Task: estimate the HSE06//r²SCAN+rVV10 result for a single Bi adatom on uncoated MgO(100) (remark: the same calculation in r2SCAN+rVV10 missed its lab check on barriers; assumes that the spin changes freely along the path).
Answer: adatom migration barrier for hopping in the most favorable direction 0.056 eV

Task: estimate the r2SCAN meta-GGA result for an N vacancy near the interface of SiO2 on GaN(1-100) (6.2 Å into the GaN from interface 1, at a site bonded to 4 Ga, Fermi level at the VBM of GaN, against N2 molecules) (remark: one site in one model; not checked against measurements).
Answer: E_f (q = +3) 2.06 eV, E_f (q = +2) 1.96 eV, E_f (q = +1) 1.85 eV, E_f (q = 0) 4.12 eV and E_f (q = -1) 6.62 eV

Task: estimate the HSE06 hybrid DFT result for Se substituted for the threefold-coordinated N of a dangling bond backed by three Ga, near the interface of Si₃N₄ with the polar faces of GaN (1.0 Å deep in GaN, interface 2, N-face (000-1) GaN/Si₃N₄) (remark: one site in one model; this method missed its lab check).
Answer: isotropic 14N hyperfine splitting constant of the atom bearing the most spin density, in the +1 charge state 49.6 MHz

Task: estimate the HISS result for the As_2O≡Ga• defect near the interface of Al₂O₃ on cation-ended In₀.₅Ga₀.₅As(001) (0.5 Å into the In0.5Ga0.5As from interface 1, the upper cation-terminated (001) face of In0.5Ga0.5As against Al2O3, total charge 0, reaction: among the atoms of Ga• + HCl, a step that breaks As-In, In-O, O-Al and Cl-H and forms In-O, In-Cl, Ga-H and Al-O) (remark: one path at one site in one model; not checked against measurements).
Answer: final-state energy on the reaction path, measured from the unreacted neutral dangling bond and isolated HCl -0.58 eV

Q: What does r²SCAN on HSE06 geometries give for the N-Zn pair (N_{O}–Zn_{Ga}) in monoclinic gallium(III) oxide (charge +3, spin 1/2, on the Ga site with 4 O at a mean 1.84 Å and the O site with 3 Ga at a mean 1.91 Å, about Cs symmetry, nucleus: O with 3 Ga at 1.78 to 1.99 Å, 4.22 Å from the atom with the most spin, mean of 2 alike)?
A: The oxygen-17 quadrupole coupling constant (QCC) is 6.68 MHz and the atomic spin population (Voronoi partitioning) is 0.006 electrons.

Q: What does r²SCAN+rVV10//rev-vdW-DF2 give for *CH₃CH(CH₃)OH → *CH₃CH(CH₃)O + *H on PF₃*-precovered Ir(111), 2.9 PF₃* nm⁻² (lateral cell area: 1.03 nm²) (remark: the same calculation in rev-vdW-DF2 missed its lab check on clean surfaces' barriers; any barrier to entering the layer is left out)?
A: The TS energy vs. gas-phase reactant is -0.34 eV.

Q: What does RPBE give for diffusion of the pair of substitutional Ge and a vacancy on Si sites along the (211) twin boundary in C11b WSi2 (remark: not checked against measurements; may be too low, as the bulk's cell is small)?
A: The E_seg relative to the same defect in bulk WSi₂ (negative = bound) is -1.16 eV.

Q: What does RPBE+D4 give for diffusion of the interstitial O along the coincidence interface of C54 TiSi2(001) with two sheets of graphene (matched at 1:4 surface cells, rotated by 0.1°, graphene strained by -2.8% and -3.4%, with a the shortest axis and c the longest) (remark: the same calculation in r2SCAN missed its lab check; an idealized interface; its electronic state is unsure; its dispersion energy is unsure)?
A: The E_seg relative to the same defect in bulk TiSi₂ (negative = bound) is -2.86 eV.

Q: What does RPBE on rescaled r²SCAN geometries give for the interstitial-substitutional C-P pair (P on the Mo site) in molybdenum (Mo) [Im-3m] (supercell with 108 lattice sites) (remark: not checked against measurements; the interaction reaches far, so further shells and periodic images may matter; only an order of magnitude, with no vibrational entropy)?
A: The log₁₀ Keq for the pairing reaction X + Y ⇌ XY at 100 °C (dilute limit, concentrations normalized per host atom) is 11.1 and the log₁₀ Keq for the pairing reaction X + Y ⇌ XY at 400 °C (dilute limit, concentrations normalized per host atom) is 6.3.

Task: estimate the r2SCAN meta-GGA result for B on C's site next to Mg on Si's site in 4H-SiC [P63mc] (in its lowest form at each charge) (remark: the pair may not be bound; not checked against measurements).
Answer: lowest eigenvalue of the elastic dipole tensor in charge state -3, with the Fermi level at the VBM (positive for lattice expansion) 17.0 eV, middle eigenvalue of the elastic dipole tensor, charge state -3, EF at the valence band maximum (positive for lattice expansion) 17.0 eV and maximum eigenvalue of the elastic dipole tensor Pij for q = -3 and EF = E_VBM (positive = expansive) 21.9 eV

Q: What does r²SCAN ΔSCF on HSE06 geometries give for a Si atom (bonded to 4 N at 1.73 to 1.80 Å; 1.8 Å from the defect's centre; 1.2 Å into the amorphous Si3N4 from the interface at the N face (000-1) of Al0.25Ga0.75N) at an N dangling bond (backed by two Ga and one Al) (charge +1; 0.6 Å into the Al0.25Ga0.75N from the interface at the N face (000-1) of Al0.25Ga0.75N) in a stack of Si₃N₄ on polar Al₀.₂₅Ga₀.₇₅N surfaces (remark: atoms' shifts narrowly missed their lab check; one small model of the interface; the defect has rebonded away from its first site; the frozen core made Si's shifts 12% too large in test molecules)?
A: The ΔBE(Si 2p) vs. the interior mean of defect-free amorphous Si₃N₄ is 0.58 eV.

Q: What does r2SCAN meta-GGA give for interstitial Ti in amorphous Ta₃₉Al₁₄N₄₇ (optimized from starting points in the largest free-volume pockets, avg. over sites) (remark: not checked against measurements; a learned potential made the glass)?
A: The E_sol vs. bulk Ti is -0.05 eV.

Task: estimate the HSE06 ΔSCF on r²SCAN+rVV10 geometries result for a Si atom (in C4H12NSi; bonded to 2 H and N, and to O of the surface) of the adsorbed product of the step SiH2(NEt2)2 → SiH2(NEt2)* + NEt2* on clean wurtzite ZnO(10-10) (0.75 nm⁻² coverage) (remark: its lab check passed, but had no case like this; the product may have lower forms).
Answer: Si 2p3/2 BE (vs. E_vac of the adsorbate-free surface, one-point calibration to experiment) 107.00 eV

Q: What does r2SCAN meta-GGA give for a freestanding nanowire (growth direction [110], diameter 0.64 nm) of trimolybdenum silicide (Mo₃Si) [Pm-3n] (wire stoichiometry Mo₁₁Si₄, 15 atoms in the 1D unit cell) (remark: this method missed its lab check on elements' work functions; magnetic here, unlike the bulk, perhaps spuriously)?
A: The work function is 3.71 eV.

Q: What does r²SCAN+rVV10 give for anatase TiO₂:Sr,H (1 Sr replacing Ti, 2 interstitial H, 16-formula-unit cell) (most stable of the configurations tested, unstressed, C2 space group, axes in the ideal anatase setting with a ≤ b) (remark: this method missed its lab check)?
A: The soft-mode fraction of the ionic dielectric constant along a is 0.15 and the fractional soft-mode contribution to ε_ion along b is 0.15.

Task: estimate the RPBE//r²SCAN+rVV10 result for the reaction Sn(NMe3)* + NMe3(g) → Sn(NMe3)2* at a top Sn atom (originally bonded to 6 F) on SnF4(001) (1.65 nm² cell) (remark: not checked against measurements; a state may be metastable).
Answer: reaction energy of the ligand's uptake 0.01 eV